First-principles data

Calculations on bis(acetylacetonato)dioxomolybdenum adsorbed on H/Si(100)-(2×1) at one H per dimer atom (A = 2.36 nm² per cell) with transition-state theory on rev-vdW-DF2//r2SCAN+rVV10 (remark: not checked against measurements) yield an Arrhenius activation energy for molecular desorption (250 °C) of 0.65 eV, a log10 of the molecular desorption rate constant in s⁻¹ at 150 °C of 10.0, a log10 of the molecular desorption rate constant in s⁻¹ at 250 °C of 11.5 and a log10 of the molecular desorption rate constant in s⁻¹ at 350 °C of 12.5.

Calculations on WF6 adsorbed on a full inhibitor layer of acetic acid (bound by AcOH → C2H3O2* + ½ H2; 7.4 per nm²) on pristine W(110) (A = 1.48 nm² per cell) with transition-state theory on rev-vdW-DF2//r2SCAN+rVV10 (remark: not checked against measurements; the adsorbed precursor is ionized, so this holds only at about one per cell; with estimated vibrations) yield an Arrhenius activation energy for molecular desorption (400 °C) of 0.73 eV, a log10 of the molecular desorption rate constant in s⁻¹ at 250 °C of 8.4, a log10 of the molecular desorption rate constant in s⁻¹ at 400 °C of 10.0 and a log10 of the molecular desorption rate constant in s⁻¹ at 550 °C of 11.0.

Calculations on MoO2Cl2 adsorbed on a full inhibitor layer of phenylphosphonic acid (bound by PhPO3H2 + OH* → PC6H6O3* + H2O; 3.4 per nm²) on OH-terminated amorphous SiO2 (4.1 OH nm⁻²) (A = 1.45 nm² per cell) with transition-state theory on ωB97M-V//r2SCAN+rVV10 (remark: not checked against measurements; one patch of a glass that a learned potential made; the slab has a lower form; with estimated vibrations) yield an Arrhenius activation energy for molecular desorption (400 °C) of 1.17 eV, a log10 of the molecular desorption rate constant in s⁻¹ at 250 °C of 6.6, a log10 of the molecular desorption rate constant in s⁻¹ at 400 °C of 9.2 and a log10 of the molecular desorption rate constant in s⁻¹ at 550 °C of 10.8.

Calculations on MoO2Cl2 adsorbed on a full inhibitor layer of aniline (bound by aniline → C6H6N* + H*; 1.7 per nm²), less one molecule per cell, on bare amorphous HfO2 (1.19 nm² cell) with transition-state theory on r2SCAN+rVV10 (remark: not checked against measurements; one patch of a glass that a learned potential made; the reference layer relaxed to a lower form; with estimated vibrations) yield an Arrhenius activation energy for molecular desorption (400 °C) of 2.10 eV, a log10 A (s⁻¹), molecular desorption, 400 °C of 17.0, a log10 of the molecular desorption rate constant in s⁻¹ at 250 °C of -3.2, a log10 of the molecular desorption rate constant in s⁻¹ at 400 °C of 1.3 and a log10 of the molecular desorption rate constant in s⁻¹ at 550 °C of 4.2.

Calculations on MoCl5 adsorbed on a full inhibitor layer of aniline (bound by aniline + OH* → C6H6N* + H2O; 3.8 per nm²), less one molecule per cell, on model Ru native oxide: disordered RuO2 overlayer on Ru(0001), 3.8 OH per nm² (A = 1.57 nm² per cell) with transition-state theory on r2SCAN+rVV10 (remark: not checked against measurements; one patch of a glass that a learned potential made; with estimated vibrations) yield an Arrhenius activation energy for molecular desorption (400 °C) of 1.56 eV, a log10 A (s⁻¹), molecular desorption, 400 °C of 19.0, a log10 of the molecular desorption rate constant in s⁻¹ at 250 °C of 3.9, a log10 of the molecular desorption rate constant in s⁻¹ at 400 °C of 7.3 and a log10 of the molecular desorption rate constant in s⁻¹ at 550 °C of 9.4.

With transition-state theory on r2SCAN+rVV10, we obtain for tricarbonyl(trimethylenemethane)ruthenium adsorbed on a full inhibitor layer of (3-aminopropyl)triethoxysilane (bound by APTES → SiC9H22NO3* + ½ H2; 1.3 per nm²), less one molecule per cell, on pristine Ru(0001) (A = 1.57 nm² per cell) (remark: not checked against measurements; with estimated vibrations) an Arrhenius activation energy for molecular desorption (250 °C) of 1.16 eV, a log10 A (s⁻¹), molecular desorption, 250 °C of 18.2, a log10 of the molecular desorption rate constant in s⁻¹ at 150 °C of 4.3, a log10 of the molecular desorption rate constant in s⁻¹ at 250 °C of 7.0 and a log10 of the molecular desorption rate constant in s⁻¹ at 350 °C of 8.8.

Calculations on tricarbonyl(2,3-dimethylbutadiene)ruthenium adsorbed on amorphous Al2O3 with a surface F density of 7.2 nm⁻² (A = 1.11 nm² per cell) with transition-state theory on rev-vdW-DF2//r2SCAN+rVV10 (remark: not checked against measurements; one patch of a glass that a learned potential made; the slab has a lower form) yield an Arrhenius activation energy for molecular desorption (250 °C) of 0.95 eV, a log10 of the molecular desorption rate constant in s⁻¹ at 150 °C of 7.2, a log10 of the molecular desorption rate constant in s⁻¹ at 250 °C of 9.4, a log10 of the molecular desorption rate constant in s⁻¹ at 350 °C of 10.9 and a log10 of the molecular desorption rate constant in s⁻¹ at 450 °C of 11.9.

Calculations on bis(ethylcyclopentadienyl)manganese adsorbed on pristine TiN(100) (A = 1.16 nm² per cell) with transition-state theory on optB88-vdW//r2SCAN+rVV10 (remark: not checked against measurements; crowded by its periodic images; the adsorbed molecule has a nearly broken bond; the gas's spin state is unsure) yield an Arrhenius activation energy for molecular desorption (250 °C) of 1.96 eV, a log10 of the molecular desorption rate constant in s⁻¹ at 150 °C of -3.2, a log10 of the molecular desorption rate constant in s⁻¹ at 250 °C of 1.3, a log10 of the molecular desorption rate constant in s⁻¹ at 350 °C of 4.3 and a log10 of the molecular desorption rate constant in s⁻¹ at 450 °C of 6.5.

Calculations on MoO2Cl2 adsorbed on a full inhibitor layer of trimethoxy(propyl)silane (bound by Si(nPr)(OMe)3 + H* → SiC5H13O2* + CH4O; 2.0 per nm²), less one molecule per cell, on amorphous WO3 slab with a surface OH density of 4.1 per nm², modeling the native oxide on tungsten (A = 1.46 nm² per cell) with transition-state theory on optB88-vdW//r2SCAN+rVV10 (remark: not checked against measurements; one patch of a glass that a learned potential made; with estimated vibrations) yield an Arrhenius activation energy for molecular desorption (400 °C) of 0.88 eV, a log10 of the molecular desorption rate constant in s⁻¹ at 250 °C of 9.4, a log10 of the molecular desorption rate constant in s⁻¹ at 400 °C of 11.3 and a log10 of the molecular desorption rate constant in s⁻¹ at 550 °C of 12.5.

With transition-state theory on r2SCAN+rVV10, we obtain for MoO2Cl2 adsorbed on a full inhibitor layer of bis(dimethylamino)dimethylsilane (bound by SiMe2(NMe2)2 + H* → SiC4H12N* + C2H7N; 2.0 per nm²), less one molecule per cell, on amorphous MoO3 slab with a surface OH density of 4.1 per nm², modeling the native oxide on molybdenum (A = 1.46 nm² per cell) (remark: not checked against measurements; one patch of a glass that a learned potential made; with estimated vibrations) an Arrhenius activation energy for molecular desorption (400 °C) of 0.61 eV, a log10 A (s⁻¹), molecular desorption, 400 °C of 16.4, a log10 of the molecular desorption rate constant in s⁻¹ at 250 °C of 10.5, a log10 of the molecular desorption rate constant in s⁻¹ at 400 °C of 11.8 and a log10 of the molecular desorption rate constant in s⁻¹ at 550 °C of 12.7.

With transition-state theory on rev-vdW-DF2//r2SCAN+rVV10, we obtain for Mo(CO)6 adsorbed on bare W-terminated WC(0001) (A = 0.88 nm² per cell) (remark: not checked against measurements) an Arrhenius activation energy for molecular desorption (250 °C) of 4.67 eV, a log10 of the molecular desorption rate constant in s⁻¹ at 150 °C of -34.6, a log10 of the molecular desorption rate constant in s⁻¹ at 250 °C of -24.0, a log10 of the molecular desorption rate constant in s⁻¹ at 350 °C of -16.8 and a log10 of the molecular desorption rate constant in s⁻¹ at 450 °C of -11.6.

With transition-state theory on rev-vdW-DF2//r2SCAN+rVV10, we obtain for HfCl4 adsorbed on a full inhibitor layer of 1,2-ethanedithiol (bound by ethanedithiol → C2H5S2* + ½ H2; 6.1 per nm²) on pristine Cu(111) (A = 1.48 nm² per cell) (remark: not checked against measurements; with estimated vibrations) an Arrhenius activation energy for molecular desorption (250 °C) of 0.58 eV, a log10 of the molecular desorption rate constant in s⁻¹ at 150 °C of 9.9, a log10 of the molecular desorption rate constant in s⁻¹ at 250 °C of 11.2 and a log10 of the molecular desorption rate constant in s⁻¹ at 350 °C of 12.1.

With transition-state theory on HSE06-D3(BJ)//r2SCAN+rVV10, we obtain for tricarbonyl(trimethylenemethane)ruthenium adsorbed on a full inhibitor layer of butylphosphonic acid (bound by BuPO3H2 + OH* → PC4H10O3* + H2O; 4.7 per nm²), less one molecule per cell, on amorphous Ta2O5 with 4.7 OH per nm² (1.27 nm² cell) (remark: not checked against measurements; one patch of a glass that a learned potential made; the reference layer relaxed to a lower form; the slab has a lower form; with estimated vibrations) an Arrhenius activation energy for molecular desorption (250 °C) of 0.54 eV, a log10 of the molecular desorption rate constant in s⁻¹ at 150 °C of 11.1 and a log10 of the molecular desorption rate constant in s⁻¹ at 250 °C of 12.3.

Calculations on H2 adsorbed on β-Si3N4(0001) with 6.0 OH and 6.0 NH per nm², carrying the product of O-H* + RuCp2 → O-Ru(C5H5)* + CpH (A = 1.50 nm² per cell) with transition-state theory on HSE06-D3(BJ)//r2SCAN+rVV10 (remark: not checked against measurements; the slab has a lower form) yield an Arrhenius activation energy for molecular desorption (250 °C) of 0.54 eV, a log10 of the molecular desorption rate constant in s⁻¹ at 150 °C of 8.9, a log10 of the molecular desorption rate constant in s⁻¹ at 250 °C of 10.1, a log10 of the molecular desorption rate constant in s⁻¹ at 350 °C of 10.9 and a log10 of the molecular desorption rate constant in s⁻¹ at 450 °C of 11.5.

With transition-state theory on rev-vdW-DF2//r2SCAN+rVV10, we obtain for MoCl5 adsorbed on a full inhibitor layer of 1,3-diisopropylimidazol-2-ylidene (bound by IiPr → C9H15N2* + ½ H2; 2.0 per nm²) on pristine Mo(110) (A = 1.54 nm² per cell) (remark: not checked against measurements; each molecule is taken to wait as the bound ion; the adsorbed precursor is ionized, so this holds only at about one per cell; the reference layer relaxed to a lower form; with estimated vibrations) an Arrhenius activation energy for molecular desorption (400 °C) of 2.01 eV, a log10 of the molecular desorption rate constant in s⁻¹ at 250 °C of -2.6, a log10 of the molecular desorption rate constant in s⁻¹ at 400 °C of 1.8 and a log10 of the molecular desorption rate constant in s⁻¹ at 550 °C of 4.5.

Calculations on RuO4 adsorbed on bare CoSi2(111) slab with a Si-Co-Si top trilayer (A = 1.10 nm² per cell) with transition-state theory on rev-vdW-DF2//r2SCAN+rVV10 (remark: not checked against measurements) yield an Arrhenius activation energy for molecular desorption (250 °C) of 4.87 eV, a log10 of the molecular desorption rate constant in s⁻¹ at 150 °C of -40.3, a log10 of the molecular desorption rate constant in s⁻¹ at 250 °C of -29.2, a log10 of the molecular desorption rate constant in s⁻¹ at 350 °C of -21.7 and a log10 of the molecular desorption rate constant in s⁻¹ at 450 °C of -16.2.